Calculated properties

Within HISS, one extra H2O molecule (intact or dissociated into two OH groups) in a-InGaZnO4 (cooling rate 3 K/ps) (at a site beside a void where it rests at charge 0 as two hydroxyls, with O bonded to Ga at 1.92 Å, Zn at 1.96 Å, and O bonded to Ga at 1.92 Å, Zn at 2.06 Å, In at 2.28 Å) (remark: a learned potential made the glass; not checked against measurements, and a related check on crystals missed; one site in one model) is found to have an energy as two hydroxyls less that as the whole molecule of -1.17 eV.